First-principles data

gallium zinc oxide (amorphous, 5 Ga per 1 Zn), nearest metal to an H on metal at an O vacancy holding one H (charge -1; with two electrons trapped on metals) by r²SCAN ΔSCF (remark: not checked against measurements; a learned potential made the glass; most sites are probably less stable than at charge +1) => site-to-site variation (1σ) in the Ga 2p core-level shift across the 4 sites where the atom in question is Ga 0.23 eV
a-InGaZnO (In:Ga:Zn = 2:2:1), nearest metal to an H on metal at interstitial H (charge -1) by r²SCAN ΔSCF (remark: not checked against measurements; a learned potential made the glass; some sites include a lasting rearrangement of the glass; most sites probably have a lower form) => site-to-site variation (1σ) in the Ga 2p core-level shift across the 10 sites where the atom in question is Ga 0.26 eV, site-to-site variation (1σ) in the Zn 2p core-level shift across the 7 sites where the atom in question is Zn 0.37 eV
a-InGaZnO (In:Ga:Zn = 2:1:1), nearest metal to an H on metal at interstitial H (charge -1) by r²SCAN ΔSCF (remark: not checked against measurements; a learned potential made the glass; some sites include a lasting rearrangement of the glass; most sites probably have a lower form) => site-to-site variation (1σ) in the Ga 2p core-level shift across the 7 sites where the atom in question is Ga 0.20 eV, site-to-site variation (1σ) in the In 3d core-level shift across the 10 sites where the atom in question is In 0.24 eV, site-to-site variation (1σ) in the Zn 2p core-level shift across the 10 sites where the atom in question is Zn 0.21 eV
a-InGaZnO (In:Ga:Zn = 2:3:1), nearest metal to an H on metal at interstitial H (charge -1) by LAK ΔSCF on r²SCAN geometries (remark: not checked against measurements; a learned potential made the glass; most sites include a lasting rearrangement of the glass; most sites probably have a lower form) => site-to-site variation (1σ) in the Ga 2p core-level shift across the 4 sites where the atom in question is Ga 0.14 eV
a-InGaZnO (In:Ga:Zn = 1:4:1), nearest metal to an H on metal at interstitial H (charge -1) by LAK ΔSCF on r²SCAN geometries (remark: not checked against measurements; a learned potential made the glass; some sites include a lasting rearrangement of the glass; most sites probably have a lower form) => site-to-site variation (1σ) in the Ga 2p core-level shift across the 6 sites where the atom in question is Ga 0.18 eV
indium gallium oxide (amorphous, 1 In per 5 Ga), metal with a share of the trapped electrons at an O vacancy holding one H (charge -1; with two electrons trapped on metals) by r²SCAN ΔSCF (remark: not checked against measurements; a learned potential made the glass; some sites include a lasting rearrangement of the glass; most sites are probably less stable than at charge +1) => site-to-site variation (1σ) in the Ga 2p core-level shift across the 7 sites where the atom in question is Ga 0.17 eV
a-InGaZnO (In:Ga:Zn = 1:3:2), nearest metal to an H on metal at an O vacancy holding two H (charge +2) by r²SCAN ΔSCF (remark: not checked against measurements; a learned potential made the glass; some sites include a lasting rearrangement of the glass) => site-to-site variation (1σ) in the Ga 2p core-level shift across the 6 sites where the atom in question is Ga 0.45 eV